Simulation summary

Within r2SCAN, Mg₄SnSe₅ [R-3m] is found to have an electron effective mass of 0.29 mₑ. Within rev-vdW-DF2, LuCu3P2 [P-3m1] is found to have a ΔHf of -0.54 eV/atom. LaNiPd3In [R3m] was studied in PBEsol, where its lowest zone-center optical phonon frequency (negative if imaginary) equals 17.56 1/cm. TaWCr₂C₄ [C2/m] was studied in PBEsol, where its mean density of states in a window of roughly ±0.2 eV centred on EF equals 0.519 states/eV per atom, its spin polarisation near the Fermi level equals 21.53 %, its isotropic shear modulus μ (Hill approximation) equals 172.9 GPa, its VRH-averaged elastic modulus E equals 437.3 GPa, its max. atomic spin moment ms equals 1.399 μB and its ν (Hill average) equals 0.265.